Computed values

When the reaction O(surface) + H2S(g) → S(surface) + H2O(g) on initially bare anatase TiO2(101), after replacing 2.6 O per nm² by S (surface unit cell of 1.16 nm²) is calculated with RPBE//r2SCAN+rVV10 (remark: not checked against measurements), the average ΔE of reaction over the coverage range from zero to the present coverage is 0.38 eV and the mean energy change of the reaction on going from 1.7 nm⁻² to this coverage is 0.38 eV.

When SiH3(NMe2) adsorbed on fluorinated wurtzite ZnO(10-10), with 11.9 F per nm² (coverage 0.75 per nm², reacted: split into SiC2H8N (on O) and H (on Zn), 1 Si-H bond opened) is calculated with r2SCAN+rVV10 (remark: not checked against measurements; the surface is metastable, as it has a lower form; other products may be lower), the energy change on reactive adsorption of the gas-phase molecule (negative if exothermic) is -1.55 eV.

When Al on Si's site next to B on Si's site in diamond cubic Si (space group Fd-3m) (charge -1, spin 1/2, about C3v symmetry, nucleus: Si with 4 Si at 2.36 to 2.37 Å, 6.11 Å from the atom with the most spin, mean of 3 alike) is calculated with r2SCAN on HSE06 geometries (remark: probably depends on the cell's size; the isotropic part lacks core polarization), the isotropic hyperfine interaction with the ²⁹Si nucleus is -5.08 MHz and the ²⁹Si anisotropic HFCC A_aniso (A∥ = A_iso + 2A_aniso) is -2.66 MHz.

When the electron-induced dipolar dissociation of gaseous MoO2(NH2)2 into MoO2(NH2)⁺ and NH2⁻ is calculated with CCSD(T)//ωB97X-D3(BJ) (remark: not checked against measurements; some of this molecule's thresholds have a large triples correction), the thermochemical onset at 0 K is 11.50 eV.

We ran r2SCAN+rVV10 on the etch step (*N)SiF3 + HF(g) + HF(g) → *NH + HF(g) + SiF4(g) (HF breaking the last Si-N back bond, with a second HF as the proton's relay; once the site has reacted with 2 HF; the site also has a dative bond) on NH2/NH-terminated β-Si3N4(0001) (6.0 and 6.0 nm⁻², respectively) (surface unit cell of 1.50 nm²) (remark: the reference surface relaxed to a lower form; the saddle covers only a later part of the step) and found that its lower bound on the imaginary-mode wavenumber of the transition state is 285 cm-1.

We ran rev-vdW-DF2 with HSE06 band edges on an Al dopant on a Hf site (Al_Hf) in tetragonal HfSiO4 (hafnium(IV) silicate) (space group I4_1/amd, tetragonal) (each chemical potential set to the energy per atom of the pure element) (remark: not checked against measurements) and found that its defect formation energy at mid-gap is 3.60 eV and its favoured charge state with the Fermi energy at the middle of the band gap is -1 e.

When the gas-phase DEA channel MoF5(OH) + e⁻ → MoF5 + OH⁻ is calculated with B2GP-PLYP-D3(BJ)//ωB97X-D3(BJ) (remark: not checked against measurements), the thermochemical onset at 0 K is 1.20 eV.

We ran DFT (r2SCAN) on an O atom (bonded to 3 In at 2.06 to 2.17 Å) in amorphous In-Ga-Zn-O (In:Ga:Zn = 5:1:3) (defect-free quenched configuration #1) (remark: such values missed their lab check; a learned potential made the glass; the sign means little, as η is near 1) and found that its ¹⁷O quadrupole coupling C_Q (eQV_zz/h) is 3.44 MHz and its EFG asymmetry parameter η is 0.93.

When a Cr interstitial (Cr_i) in wurtzite cadmium monosulfide (space group P6_3mc, hexagonal) is calculated with r2SCAN+rVV10 with HSE06 band edges (remark: a lower state may be missing; a charge may not be stable; a further charge may be stable), the q_max (stable charge states) is 3 e.

When an O atom (bonded to 2 Ga and 1 Zn; 2.82 Å from the defect) at an O vacancy holding one H (charge +1; as H on metal; the missing O was bonded to 2 Ga and 1 Zn; nearest metals Ga at 1.7 Å, Ga at 1.9 Å, Zn at 2.3 Å, Ga at 3.6 Å and In at 3.8 Å) in amorphous InGaZnO4 of low density (4.75 g/cm³) is calculated with LAK on r2SCAN geometries (remark: such values missed their lab check; a learned potential made the glass), the ¹⁷O quadrupole coupling C_Q (eQV_zz/h) is 5.02 MHz.

We ran DFT (LDA) on wurtzite Ga0.75Sc0.25N with Lu on 8.33% of the cation sites (stress-free, one quasi-random Ga32Sc12Lu4N48 cell, single domain) (remark: not checked against measurements) and found that its stiffness matrix element C11 is 281 GPa, its stiffness matrix element C12 is 148 GPa, its stiffness matrix element C13 is 127 GPa, its stiffness matrix element C33 is 224 GPa and its stiffness matrix element C44 is 75 GPa.

We ran transition-state theory on ωB97M-V//r2SCAN+rVV10 on methanesulfonic acid adsorbed on amorphous SiO2 with 4.1 OH/nm² (1.45 nm² periodic slab, gas held at 10 Pa) (remark: not checked against measurements; one patch of a glass that a learned potential made; the slab has a lower form) and found that its log10 of the equilibrium fractional coverage by the intact molecule at 250 °C, ignoring reactions is -2.6.

When the gas-phase reaction Hf(CH3)2Cp2 + B(OH)(OSiH3)2 → Hf(OB(OSiH3)2)(CH3)Cp2 + CH4 (second reactant: a molecular model of boron's hydroxyl; surface modeled: silica) is calculated with PW6B95-D3(BJ)//ωB97X-D3(BJ) (remark: not checked against measurements), the 298 K reaction enthalpy is -191.9 kJ/mol.

We ran ωB97M-V//ωB97X-D3(BJ) on the gas-phase dissociative ionization e⁻ + GaMe2(CH2SiMe3) → GaMe(CH2SiMe3) + CH3⁺ + 2 e⁻ (remark: not checked against measurements) and found that its thermochemical onset at 0 K is 12.99 eV.

When gaseous ICl3⁺ (doublet, rearranged, cation of: iodine trichloride) is calculated with ωB97X-D3(BJ), the smallest I–Cl separation is 2.241 Å.

When the surface reaction CH3CHC(O)CCHCHC(ads) + O(ads) → CH3CC(O)CCHCHC(ads) + OH(ads) on Ir(111) is calculated with r2SCAN+rVV10//rev-vdW-DF2 (remark: not checked against measurements), the reaction energy at infinite separation of the adsorbed species is 0.18 eV.

We ran r2SCAN+rVV10 on the C2H6/NiAl(110) adsorption system with a bare substrate (undissociated, 1.08 molecules/nm²) and found that its net QTAIM charge of the adsorbate is -0.04 e and its change in work function on adsorption (ΔΦ) is -0.11 eV.

When the reaction SiF2N(CH3)2* → SiFN(CH3)2* + F* on Ni/Si-terminated NiSi(111) is calculated with harmonic transition-state theory on rev-vdW-DF2 (remark: this method missed its lab check on barriers; the surface itself rearranges; no saddle, as the path falls straight to the products), the log10 of the reverse rate coefficient in s⁻¹ per surface site at 300 °C, for unit coverages of the reacting species is 5.0.

When near-interfacial V_O in an amorphous HfO2/InGaZnO4 bilayer, both layers amorphous (2.0 Å into the amorphous InGaZnO4 from interface 2, total charge +2, reaction: H in the O vacancy + H on a nearby anion → the vacancy + H2) is calculated with DFT (r2SCAN) (remark: one path at one site in one model; an end point may not be fully relaxed; a higher saddle may be missing; not checked against measurements), the backward barrier is 0.82 eV.

We ran r2SCAN+rVV10 on a single Mo adatom on Mo(110) with 25% of the surface-layer atoms replaced by Pt (remark: this method missed its lab check on metal adatoms; the added element's arrangement is assumed) and found that its E_ads (vs. isolated atom, negative = bound) is -4.938 eV.

We ran HSE06 on r2SCAN geometries on an In atom (bonded to 5 O; 3.00 Å from the defect) at an O vacancy holding one H (charge -1; as H on metal; the missing O was bonded to 1 In and 2 Ga; nearest metals Ga at 1.7 Å, Ga at 1.9 Å, In at 2.0 Å, In at 3.2 Å and Ga at 3.2 Å) in amorphous In-Ga oxide (In:Ga = 3:1) (remark: such values missed their lab check, which had only other elements; a learned potential made the glass; it may ionize in a larger cell; metals trap two of the electrons, and in HSE06 such forms are almost never as stable as charge +1) and found that its C_Q (e²qQ/h) of ¹¹⁵In is -185 MHz.

We ran hybrid DFT (HSE06) on a Mo dopant on a Si site (Mo_Si) in 4H-carborundum (Si(k) site, total magnetization 2 μ_B (q = 0) and 3 μ_B (q = -1)) (remark: the spin is unsure; such energies were too low in their lab check) and found that its vertical photoionization energy for electron emission from charge state -1 is 0.36 eV and its Eem^vert (h⁺ capture, initial q = -1) is 2.78 eV.

We ran r2SCAN+rVV10 on single Pt atom on freestanding GaS monolayer with one S vacancy in the top S layer (remark: not checked against measurements; the path crosses beside the opening) and found that its penetration barrier through the sheet from the most stable site is 4.42 eV.

When a Ga atom (bonded to 4 O; 2.62 Å from the defect) at an O vacancy (charge 0; the missing O was bonded to 2 In, 1 Ga and 1 Zn; nearest metals In at 1.7 Å, Zn at 1.9 Å, In at 2.5 Å, Ga at 2.6 Å and Zn at 3.5 Å) in amorphous In-Ga-Zn-O (In:Ga:Zn = 4:2:3) is calculated with HSE06 on r2SCAN geometries (remark: such values missed their lab check; a learned potential made the glass; it may ionize in a larger cell; the sign means little, as η is near 1), the nuclear quadrupole coupling constant C_Q of ⁷¹Ga is 27.9 MHz.